We ran harmonic transition-state theory on rev-vdW-DF2 on the reaction Ru(cymene)(tmm)* + O* → Ru(cyclo[C(C(CH3)2)CHCHC(CH3)CHCH])(tmm)* + OH* on Ru(0001) precovered with 5.0 O per nm² (1.59 nm² cell, cymene: p-cymene, tmm: trimethylenemethane) (remark: this method missed its lab check on clean surfaces' barriers; may be too fast, as any rise to the separated fragments isn't counted) and found that its log10(k_f/s⁻¹) at 200 °C, per site at unit coverages is -0.3, its log10(k_f/s⁻¹) at 300 °C, per site at unit coverages is 2.3 and its log10(k_f/s⁻¹) at 400 °C, per site at unit coverages is 4.2.
When the reaction Cd(OCH3)* + F* + CH3OH(g) → Cd(OCH3)2* + HF(g) at a top Cd atom (originally bonded to 7 F) on (111) CdF2 (cell area 1.50 nm²) is calculated with HSE06-D3(BJ)//r2SCAN+rVV10 (remark: not checked against measurements; a state may be metastable), the ΔE_uptake of the ligand is 0.27 eV.
When the Ti–Be complex (Ti_Al–Be_Al) in AlN (charge +1, spin 1/2, about Cs symmetry, nucleus: N with 4 Al at 1.89 Å, 2.89 Å from the atom with the most spin) is calculated with DD-PBE0 on HSE06 geometries, the ¹⁴N Fermi contact hyperfine constant is 3.48 MHz, the ¹⁴N anisotropic hyperfine constant b (A∥ = a + 2b) is 2.55 MHz, the ¹⁴N nuclear quadrupole coupling constant is 0.22 MHz and the atomic spin population (Voronoi partitioning) is 0.044 electrons.
We ran RPBE//r2SCAN+rVV10 on the reaction Al(acnac)2* + F* → AlF(acnac)2(g) (acnac = 4-iminopent-2-en-2-olate) at the added Al atom (originally bonded to 5 F) on α-AlF3(01-12) with one extra AlF3 formula unit (cell area 1.92 nm²) (remark: not checked against measurements) and found that its desorption energy of the volatile etch product is 1.27 eV.
When a (10-10)-cut slab of B4 (wurtzite, P63mc) AlN with 6 cationic layers and vacuum on both sides (1 Sc_Al in a bare 3×2 cell of 92 Å², dopants in the first subsurface cation layer) is calculated with r2SCAN+rVV10 (remark: not checked against measurements), the solution energy (taking up rock-salt ScN and giving off wurtzite AlN) is 1.145 eV per Sc and the change in vacuum-level offset upon doping (face nearer the dopants minus far face) is -0.11 eV.
We ran HISS on a near-interface hydrogen interstitial in a-HfO2/ML-WSe2 (0.4 Å into monolayer WSe2 from interface 2, bonded to 1 O in charge state +1 and to 2 Hf in charge state -1) (remark: one site in one model; one charge is only metastable; its depth differs with its charge; the same calculation in HSE06 missed its lab check) and found that its (+1/-1) charge transition level above the VBM of monolayer WSe2 is 1.96 eV.
We ran r²SCAN on Mg_Ru in a-Ru50Ti50 (average over sites) (remark: not checked against measurements; a learned potential made the glass; sites were chosen for an easy hop of the host's atom) and found that its attractive interaction energy with a neighbouring Ru vacancy (negative if repulsive) is -0.16 eV.
When the reaction 5 Ti(CH3)2Cp2(g) + 13 SiCl4(g) + 36 H2(g) → Ti5Si3(s) + 10 cyclo[CH(SiH3)CHCHCHCH](g) + 5 C2H4(g) + 52 HCl(g) is calculated with ωB97M-V with measured sublimation enthalpies and rev-vdW-DF2's formation energy of the solid (remark: this method missed its lab check), the reaction enthalpy at 298 K is 46.24 eV.